DFT results

formula, case, theory, remark, result
glassy In2O3, "O atom (bonded to 4 In; 3.22 Å from the defect) at an O vacancy (charge +2; the missing O was bonded to 4 In; nearest metals In at 2.5 Å, In at 2.5 Å, In at 2.5 Å, In at 2.7 Å and In at 3.5 Å)", LAK on r2SCAN geometries, such values missed their lab check; a learned potential made the glass, C_Q(¹⁷O) 1.98 MHz
amorphous InGaO_x (In/Ga = 1/1), "O atom (bonded to 1 In and 2 Ga at 1.86 to 2.10 Å), defect-free, quenched sample 7", r2SCAN, such values missed their lab check; a learned potential made the glass, C_Q(¹⁷O) 4.94 MHz; electric-field-gradient (EFG) asymmetry η 0.05
amorphous InGaO_x (In/Ga = 1/2), "O atom (bonded to 1 In and 2 Ga; 3.19 Å from the defect) at an O vacancy (charge 0; the missing O was bonded to 2 Ga; nearest metals Ga at 1.6 Å, Ga at 1.7 Å, Ga at 2.6 Å, In at 3.3 Å and In at 3.5 Å)", HSE06 on r2SCAN geometries, such values missed their lab check; a learned potential made the glass, C_Q(¹⁷O) 5.25 MHz
amorphous InGaO_x (In/Ga = 3/1), "O atom (bonded to 3 In and 1 Ga; 3.68 Å from the defect) at an O vacancy (charge +2; the missing O was bonded to 3 In and 1 Ga; nearest metals In at 2.1 Å, Ga at 2.4 Å, In at 2.5 Å, In at 2.7 Å and Ga at 3.3 Å)", LAK on r2SCAN geometries, such values missed their lab check; a learned potential made the glass, C_Q(¹⁷O) 2.00 MHz
amorphous GaZnO_x (Ga/Zn = 5/1), "O atom (bonded to 3 Ga; 2.24 Å from the defect) at interstitial H (charge -1; as H on metal; nearest metals Ga at 1.7 Å, Ga at 1.9 Å, Ga at 2.7 Å, Ga at 3.3 Å and Ga at 3.4 Å)", r2SCAN, such values missed their lab check; a learned potential made the glass; usually not the lowest form at this charge, C_Q(¹⁷O) 5.64 MHz; electric-field-gradient (EFG) asymmetry η 0.23
amorphous oxide with a metal composition of In:Ga:Zn = 1:2:1, "O atom (bonded to 2 In and 1 Ga at 1.82 to 2.19 Å), defect-free, quenched sample 8", HSE06 on r2SCAN geometries, such values missed their lab check; a learned potential made the glass, C_Q(¹⁷O) 5.53 MHz
amorphous oxide with a metal composition of In:Ga:Zn = 2:3:1, "O atom (of a hydroxyl; neighbours Zn at 2.23 Å (which has 5 O), Ga at 2.32 Å (5 O), In at 2.39 Å (6 O), In at 2.45 Å (6 O); H at 0.971 Å; 0.97 Å from the defect) at an O vacancy holding two H (charge +2; as one H on metal and a hydroxyl; the missing O was bonded to 1 In and 2 Ga; nearest metals Ga at 1.9 Å, In at 2.1 Å, Ga at 2.5 Å, In at 3.1 Å and Ga at 3.5 Å)", HSE06 on r2SCAN geometries, such values missed their lab check; a learned potential made the glass, C_Q(¹⁷O) -6.42 MHz; electric-field-gradient (EFG) asymmetry η 0.29
amorphous oxide with a metal composition of In:Ga:Zn = 1:4:1, "O atom (bonded to 1 In, 2 Ga and 1 Zn; 3.25 Å from the defect) at an O vacancy holding one H (charge -1; as H on metal; the missing O was bonded to 3 Ga; nearest metals Ga at 1.5 Å, Ga at 2.1 Å, Ga at 2.4 Å, Ga at 3.7 Å and Ga at 3.8 Å)", r2SCAN, "such values missed their lab check; a learned potential made the glass; metals trap two of the electrons, and in HSE06 such forms are almost never as stable as charge +1", C_Q(¹⁷O) 3.11 MHz; electric-field-gradient (EFG) asymmetry η 0.22
amorphous oxide with a metal composition of In:Ga:Zn = 10:1:1, "O atom (bonded to 3 In; 3.56 Å from the defect) at an O vacancy with one H 3.6 Å away (charge -1; as H on metal; the missing O was bonded to 3 In and 1 Zn; the metals nearest to the vacant site are In at 1.7 Å, In at 2.0 Å, In at 2.3 Å, In at 3.5 Å and In at 3.9 Å)", HSE06 on r2SCAN geometries, "such values missed their lab check; a learned potential made the glass; it may ionize in a larger cell; metals trap two of the electrons, and in HSE06 such forms are almost never as stable as charge +1", C_Q(¹⁷O) -5.31 MHz
amorphous InZnO_x (In/Zn = 1/5), "O atom (neighbours Zn at 1.90 Å (which has 3 O), Zn at 1.98 Å (4 O), Zn at 2.02 Å (4 O), In at 2.44 Å (6 O); 2.45 Å from the defect) at an O vacancy (charge +2; the missing O was bonded to 4 Zn; nearest metals Zn at 2.0 Å, Zn at 2.1 Å, Zn at 2.3 Å, Zn at 2.5 Å and Zn at 3.3 Å)", LAK on r2SCAN geometries, such values missed their lab check; a learned potential made the glass; includes a lasting rearrangement of the glass, C_Q(¹⁷O) -1.65 MHz; electric-field-gradient (EFG) asymmetry η 0.62
amorphous In-Zn oxide (In:Zn = 1:3), "O atom (bonded to 2 In and 2 Zn; 2.12 Å from the defect) at an O vacancy holding one H (charge -1; as H on metal; the missing O was bonded to 3 In and 1 Zn; nearest metals In at 1.6 Å, In at 2.0 Å, Zn at 2.3 Å, In at 2.7 Å and In at 3.6 Å)", r2SCAN, "such values missed their lab check; a learned potential made the glass; it may ionize in a larger cell; metals trap two of the electrons, and in HSE06 such forms are almost never as stable as charge +1; the sign means little, as η is near 1", C_Q(¹⁷O) -2.36 MHz; electric-field-gradient (EFG) asymmetry η 0.97
amorphous In-Zn oxide (In:Zn = 2:1), "O atom (bonded to 2 In and 2 Zn; 3.97 Å from the defect) at an O vacancy with one H 3.8 Å away (charge -1; as H on metal; the missing O was bonded to 3 In and 1 Zn; the metals nearest to the vacant site are Zn at 1.8 Å, In at 1.8 Å, In at 2.2 Å, Zn at 2.9 Å and In at 3.2 Å)", LAK on r2SCAN geometries, "such values missed their lab check; a learned potential made the glass; it may ionize in a larger cell; metals trap two of the electrons, and in HSE06 such forms are almost never as stable as charge +1; the sign means little, as η is near 1", C_Q(¹⁷O) 3.09 MHz
amorphous GaZnO_x (Ga/Zn = 1/2), "O atom (neighbours Ga at 1.87 Å (which has 4 O), Zn at 1.96 Å (4 O), Zn at 2.03 Å (4 O), Zn at 2.12 Å (4 O); 2.69 Å from the defect) at an O vacancy (charge +2; the missing O was bonded to 1 Ga and 2 Zn; nearest metals Zn at 2.3 Å, Zn at 2.6 Å, Ga at 2.9 Å, Zn at 3.1 Å and Zn at 3.1 Å)", HSE06 on r2SCAN geometries, such values missed their lab check; a learned potential made the glass, C_Q(¹⁷O) 2.76 MHz; electric-field-gradient (EFG) asymmetry η 0.83
amorphous InZnO_x (In/Zn = 1/1), "O atom (bonded to 2 In and 2 Zn; 3.62 Å from the defect) at interstitial H (charge -1; as a hydroxyl; nearest metals Zn at 2.3 Å, Zn at 2.5 Å, In at 2.8 Å, Zn at 3.3 Å and In at 3.3 Å)", LAK on r2SCAN geometries, "such values missed their lab check; a learned potential made the glass; it may ionize in a larger cell; metals trap two of the electrons, and in HSE06 such forms are almost never as stable as charge +1", C_Q(¹⁷O) -2.15 MHz
amorphous oxide with a metal composition of In:Ga:Zn = 5:1:6, "O atom (bonded to 3 In; 2.87 Å from the defect) at an O vacancy (charge +2; the missing O was bonded to 3 In and 1 Ga; nearest metals In at 2.4 Å, In at 2.5 Å, Ga at 2.6 Å, In at 2.8 Å and Zn at 3.4 Å)", LAK on r2SCAN geometries, such values missed their lab check; a learned potential made the glass, C_Q(¹⁷O) -4.73 MHz
a-InGaZnO4 model prepared by cooling at 3 K/ps, "O atom (bonded to 1 In, 2 Ga and 1 Zn; 3.14 Å from the defect) at an O vacancy (charge +2; the missing O was bonded to 1 In and 1 Ga; nearest metals In at 2.3 Å, Zn at 2.9 Å, Ga at 3.1 Å, In at 3.2 Å and In at 3.3 Å)", LAK on r2SCAN geometries, such values missed their lab check; a learned potential made the glass; includes a lasting rearrangement of the glass, C_Q(¹⁷O) 2.69 MHz
amorphous oxide with a metal composition of In:Ga:Zn = 3:2:1, "O atom (bonded to 2 Ga and 1 Zn at 1.81 to 2.02 Å), defect-free, quenched sample 4", r2SCAN, such values missed their lab check; a learned potential made the glass, C_Q(¹⁷O) 5.40 MHz; electric-field-gradient (EFG) asymmetry η 0.14
amorphous oxide with a metal composition of In:Ga:Zn = 2:1:2, "O atom (bonded to 2 In and 1 Zn; 3.92 Å from the defect) at an O vacancy with one H 2.2 Å away (charge -1; as H on metal; the missing O was bonded to 1 In and 3 Zn; the metals nearest to the vacant site are Zn at 1.5 Å, In at 1.9 Å, Zn at 2.4 Å, Zn at 2.5 Å and Zn at 3.7 Å)", LAK on r2SCAN geometries, "such values missed their lab check; a learned potential made the glass; metals trap two of the electrons, and in HSE06 such forms are almost never as stable as charge +1", C_Q(¹⁷O) 5.86 MHz
amorphous GaZnO_x (Ga/Zn = 1/5), "O atom (bonded to 4 Zn; to 5 Zn without the defect; 1.88 Å from the defect) at interstitial H (charge -1; as a hydroxyl; nearest metals Zn at 2.5 Å, Zn at 2.6 Å, Zn at 2.7 Å, Zn at 2.8 Å and Zn at 2.9 Å)", LAK on r2SCAN geometries, "such values missed their lab check; a learned potential made the glass; metals trap two of the electrons, and in HSE06 such forms are almost never as stable as charge +1; includes a lasting rearrangement of the glass", C_Q(¹⁷O) 3.67 MHz
amorphous InZnO_x (In/Zn = 5/1), "O atom (bonded to 3 In; 3.53 Å from the defect) at an O vacancy holding one H (charge -1; as H on metal; the missing O was bonded to 4 In; nearest metals In at 1.9 Å, In at 2.0 Å, In at 2.3 Å, In at 2.9 Å and Zn at 3.7 Å)", LAK on r2SCAN geometries, "such values missed their lab check; a learned potential made the glass; it may ionize in a larger cell; metals trap two of the electrons, and in HSE06 such forms are almost never as stable as charge +1", C_Q(¹⁷O) 3.74 MHz
amorphous oxide with a metal composition of In:Ga:Zn = 2:1:3, "O atom (bonded to 3 In and 1 Zn; 2.61 Å from the defect) at an O vacancy holding two H (charge 0; as two H on metals; the missing O was bonded to 4 In; nearest metals In at 2.2 Å, In at 2.3 Å, In at 2.4 Å, In at 2.8 Å and Zn at 3.0 Å)", HSE06 on r2SCAN geometries, "such values missed their lab check; a learned potential made the glass; the sign means little, as η is near 1", C_Q(¹⁷O) -2.23 MHz
amorphous GaZnO_x (Ga/Zn = 1/1), "O atom (bonded to 1 Ga and 3 Zn at 1.87 to 2.03 Å), defect-free, quenched sample 5", r2SCAN, such values missed their lab check; a learned potential made the glass, C_Q(¹⁷O) -1.15 MHz; electric-field-gradient (EFG) asymmetry η 0.89
amorphous oxide with a metal composition of In:Ga:Zn = 1:3:6, "O atom (bonded to 1 In, 1 Ga and 1 Zn; 3.04 Å from the defect) at an O vacancy (charge 0; the missing O was bonded to 1 In, 1 Ga and 2 Zn; nearest metals In at 1.6 Å, Ga at 1.9 Å, Zn at 2.1 Å, Zn at 2.1 Å and Zn at 3.5 Å)", HSE06 on r2SCAN geometries, such values missed their lab check; a learned potential made the glass, C_Q(¹⁷O) 4.15 MHz
amorphous InGaO_x (In/Ga = 1/5), "O atom (bonded to 2 In and 1 Ga at 1.88 to 2.09 Å), defect-free, quenched sample 7", r2SCAN, such values missed their lab check; a learned potential made the glass, C_Q(¹⁷O) 5.88 MHz; electric-field-gradient (EFG) asymmetry η 0.55